DFT results

PBEsol+D3 run on B2PSb in R3m, +4.5% biaxial strain in the (11-20) plane, other dimensions held finished: E_strained − E_unstrained = 56.98 meV atom⁻¹, mean biaxial stress (tension positive) = 12.36 GPa